| Crystal | Case | Method | Remark | Result |
|---|---|---|---|---|
| melt-quenched amorphous InGaZnO4 (quench rate 3 K/ps) | O atom (bonded to 1 In and 2 Ga; 2.58 Å from the defect) at an O vacancy with one H 2.9 Å away (charge -1; as H on metal; the missing O was bonded to 3 In; the metals nearest to the vacant site are In at 1.9 Å, In at 1.9 Å, In at 2.0 Å, Zn at 2.9 Å and Ga at 3.5 Å) | r²SCAN | not checked against measurements; a learned potential made the glass; metals trap two of the electrons, and in HSE06 such forms are almost never as stable as charge +1; includes a lasting rearrangement of the glass; without the cell's charged background, about 0.2 eV higher per unit of positive charge; with the core hole its sign may differ | O 1s BE shift (initial state only) vs. mean O BE of the defect-free film 0.26 eV; initial-state O 1s core-level binding energy shift relative to the same atom in the defect-free structure -0.10 eV |
| amorphous oxide of In and Zn in the atomic ratio 1:2 | O atom (bonded to 2 In and 2 Zn; 3.00 Å from the defect) at an O vacancy holding one H (charge +1; as H on metal; the missing O was bonded to 5 Zn; nearest metals Zn at 1.9 Å, Zn at 2.0 Å, Zn at 2.1 Å, Zn at 2.4 Å and Zn at 2.5 Å) | r²SCAN | not checked against measurements; a learned potential made the glass; without the cell's charged background, about 0.2 eV higher per unit of positive charge; with the core hole its sign may differ | O 1s BE shift (initial state only) vs. mean O BE of the defect-free film -0.06 eV; initial-state O 1s core-level binding energy shift relative to the same atom in the defect-free structure -0.17 eV |
| amorphous oxide of In and Zn in the atomic ratio 2:1 | O atom (bonded to 2 In and 1 Zn; 2.72 Å from the defect) at interstitial H (charge -1; as H on metal; nearest metals In at 1.8 Å, In at 2.0 Å, Zn at 2.9 Å, Zn at 3.1 Å and In at 3.4 Å) | r²SCAN | not checked against measurements; a learned potential made the glass; usually not the lowest form at this charge; without the cell's charged background, about 0.2 eV higher per unit of positive charge; with the core hole its sign may differ | O 1s BE shift (initial state only) vs. mean O BE of the defect-free film -0.20 eV; initial-state O 1s core-level binding energy shift relative to the same atom in the defect-free structure -0.04 eV |
| amorphous In-Ga-Zn oxide (In:Ga:Zn = 1:3:6) | O atom (bonded to 1 Ga and 2 Zn; 2.92 Å from the defect) at interstitial H (charge -1; as H on metal; nearest metals Zn at 1.6 Å, Zn at 1.7 Å, Zn at 2.8 Å, Zn at 2.8 Å and Ga at 2.9 Å) | r²SCAN | not checked against measurements; a learned potential made the glass; usually not the lowest form at this charge; includes a lasting rearrangement of the glass; without the cell's charged background, about 0.2 eV higher per unit of positive charge; with the core hole its sign may differ | O 1s BE shift (initial state only) vs. mean O BE of the defect-free film -0.30 eV; initial-state O 1s core-level binding energy shift relative to the same atom in the defect-free structure -0.36 eV |
| amorphous Ga-Zn oxide (Ga:Zn = 1:2) | O atom (bonded to 2 Ga and 2 Zn; 3.25 Å from the defect) at an O vacancy (charge +2; the missing O was bonded to 1 Ga and 3 Zn; nearest metals Ga at 1.8 Å, Zn at 2.2 Å, Zn at 2.3 Å, Zn at 2.3 Å and Zn at 3.1 Å) | r²SCAN | not checked against measurements; a learned potential made the glass; without the cell's charged background, about 0.2 eV higher per unit of positive charge; with the core hole its sign may differ | O 1s BE shift (initial state only) vs. mean O BE of the defect-free film 0.04 eV; initial-state O 1s core-level binding energy shift relative to the same atom in the defect-free structure -0.08 eV |
| amorphous oxide of In and Zn in the atomic ratio 1:1 | O atom (bonded to 1 In and 3 Zn; 2.95 Å from the defect) at an O vacancy holding one H (charge -1; as H on metal; the missing O was bonded to 1 In and 2 Zn; nearest metals Zn at 1.7 Å, Zn at 1.9 Å, In at 2.1 Å, Zn at 3.3 Å and Zn at 3.5 Å) | r²SCAN | not checked against measurements; a learned potential made the glass; it may ionize in a larger cell; metals trap two of the electrons, and in HSE06 such forms are almost never as stable as charge +1; without the cell's charged background, about 0.2 eV higher per unit of positive charge; with the core hole its sign may differ | O 1s BE shift (initial state only) vs. mean O BE of the defect-free film 0.02 eV; initial-state O 1s core-level binding energy shift relative to the same atom in the defect-free structure 0.21 eV |
| a-InGaZnO (In:Ga:Zn = 4:1:1) | O atom (bonded to 4 In; 3.80 Å from the defect) at an O vacancy holding one H (charge -1; as H on metal; the missing O was bonded to 4 In; nearest metals In at 1.9 Å, In at 1.9 Å, In at 2.2 Å, In at 2.7 Å and In at 3.9 Å) | r²SCAN | not checked against measurements; a learned potential made the glass; it may ionize in a larger cell; metals trap two of the electrons, and in HSE06 such forms are almost never as stable as charge +1; without the cell's charged background, about 0.2 eV higher per unit of positive charge; with the core hole its sign may differ | O 1s BE shift (initial state only) vs. mean O BE of the defect-free film -0.03 eV; initial-state O 1s core-level binding energy shift relative to the same atom in the defect-free structure 0.03 eV |
| amorphous oxide of Ga and Zn in the atomic ratio 1:5 | O atom (bonded to 1 Ga and 3 Zn; 2.70 Å from the defect) at an O vacancy holding one H (charge +1; as H on metal; the missing O was bonded to 1 Ga and 2 Zn; nearest metals Ga at 1.7 Å, Zn at 1.9 Å, Zn at 2.1 Å, Ga at 3.2 Å and Zn at 3.2 Å) | r²SCAN | not checked against measurements; a learned potential made the glass; without the cell's charged background, about 0.2 eV higher per unit of positive charge; with the core hole its sign may differ | O 1s BE shift (initial state only) vs. mean O BE of the defect-free film 0.43 eV; initial-state O 1s core-level binding energy shift relative to the same atom in the defect-free structure 0.43 eV |
| am-Ga2O3 | O atom (bonded to 3 Ga; 1.69 Å from the defect) at interstitial H (charge -1; as a hydroxyl; nearest metals Ga at 2.4 Å, Ga at 2.5 Å, Ga at 2.7 Å, Ga at 2.7 Å and Ga at 2.8 Å) | r²SCAN | not checked against measurements; a learned potential made the glass; metals trap two of the electrons; without the cell's charged background, about 0.2 eV higher per unit of positive charge; with the core hole its sign may differ | O 1s BE shift (initial state only) vs. mean O BE of the defect-free film 0.21 eV; initial-state O 1s core-level binding energy shift relative to the same atom in the defect-free structure 0.24 eV |
| amorphous Ga-Zn oxide (Ga:Zn = 1:1) | O atom (bonded to 2 Ga and 1 Zn; 3.72 Å from the defect) at an O vacancy with one H 2.4 Å away (charge -1; as H on metal; the missing O was bonded to 1 Ga and 2 Zn; the metals nearest to the vacant site are Ga at 1.4 Å, Zn at 1.6 Å, Zn at 1.7 Å, Ga at 3.3 Å and Ga at 3.4 Å) | r²SCAN | not checked against measurements; a learned potential made the glass; metals trap two of the electrons; without the cell's charged background, about 0.2 eV higher per unit of positive charge; with the core hole its sign may differ | O 1s BE shift (initial state only) vs. mean O BE of the defect-free film 0.25 eV; initial-state O 1s core-level binding energy shift relative to the same atom in the defect-free structure 0.00 eV |
| amorphous In-Zn oxide (In:Zn = 5:1) | O atom (bonded to 4 In; 3.66 Å from the defect) at interstitial H (charge -1; as H on metal; nearest metals Zn at 1.8 Å, In at 2.0 Å, In at 3.3 Å, In at 3.3 Å and In at 3.4 Å) | r²SCAN | not checked against measurements; a learned potential made the glass; usually not the lowest form at this charge; without the cell's charged background, about 0.2 eV higher per unit of positive charge; with the core hole its sign may differ | O 1s BE shift (initial state only) vs. mean O BE of the defect-free film 0.27 eV; initial-state O 1s core-level binding energy shift relative to the same atom in the defect-free structure -0.05 eV |
| am-In2O3 | O atom (bonded to 4 In; to 3 In without the defect; 3.74 Å from the defect) at interstitial H (charge -1; as a hydroxyl; nearest metals In at 2.6 Å, In at 2.7 Å, In at 2.9 Å, In at 3.2 Å and In at 3.2 Å) | r²SCAN | not checked against measurements; a learned potential made the glass; metals trap two of the electrons, and in HSE06 such forms are almost never as stable as charge +1; includes a lasting rearrangement of the glass; without the cell's charged background, about 0.2 eV higher per unit of positive charge; with the core hole its sign may differ | O 1s BE shift (initial state only) vs. mean O BE of the defect-free film -0.21 eV; initial-state O 1s core-level binding energy shift relative to the same atom in the defect-free structure 0.42 eV |
| a-InGaZnO (In:Ga:Zn = 5:1:3) | O atom (neighbours Zn at 1.97 Å (which has 4 O), In at 2.18 Å (5 O), In at 2.20 Å (6 O), In at 2.25 Å (6 O)), melt-quench model no. 5, without defects | r²SCAN | not checked against measurements; a learned potential made the glass | O 1s BE shift (initial state only) vs. mean O BE of the defect-free film -0.08 eV |
| amorphous In-Ga-Zn oxide (In:Ga:Zn = 1:4:1) | O atom (bonded to 3 Ga; to 1 In and 2 Ga without the defect; 2.79 Å from the defect) at interstitial H (charge -1; as a hydroxyl; nearest metals Ga at 2.3 Å, Ga at 2.5 Å, Ga at 2.5 Å, Ga at 2.6 Å and Ga at 2.7 Å) | r²SCAN | not checked against measurements; a learned potential made the glass; it may ionize in a larger cell; metals trap two of the electrons, and in HSE06 such forms are almost never as stable as charge +1; without the cell's charged background, about 0.2 eV higher per unit of positive charge; with the core hole its sign may differ | O 1s BE shift (initial state only) vs. mean O BE of the defect-free film -0.31 eV; initial-state O 1s core-level binding energy shift relative to the same atom in the defect-free structure -0.12 eV |
| amorphous In-Ga oxide (In:Ga = 1:5) | O atom (bonded to 3 Ga; 3.16 Å from the defect) at an O vacancy holding one H (charge +1; as H on metal; the missing O was bonded to 4 Ga; nearest metals Ga at 1.9 Å, Ga at 2.2 Å, Ga at 2.3 Å, Ga at 2.5 Å and Ga at 3.3 Å) | r²SCAN | not checked against measurements; a learned potential made the glass; without the cell's charged background, about 0.2 eV higher per unit of positive charge; with the core hole its sign may differ | O 1s BE shift (initial state only) vs. mean O BE of the defect-free film -0.32 eV; initial-state O 1s core-level binding energy shift relative to the same atom in the defect-free structure -0.10 eV |
| a-InGaZnO (In:Ga:Zn = 2:1:1) | O atom (bonded to 3 In and 1 Zn; to 3 In and 1 Ga without the defect; 2.69 Å from the defect) at an O vacancy holding one H (charge +1; as H on metal; the missing O was bonded to 1 In, 2 Ga and 1 Zn; nearest metals Ga at 1.8 Å, Zn at 1.8 Å, In at 2.2 Å, Ga at 2.9 Å and In at 3.7 Å) | r²SCAN | not checked against measurements; a learned potential made the glass; without the cell's charged background, about 0.2 eV higher per unit of positive charge; with the core hole its sign may differ | O 1s BE shift (initial state only) vs. mean O BE of the defect-free film -0.47 eV; initial-state O 1s core-level binding energy shift relative to the same atom in the defect-free structure -0.46 eV |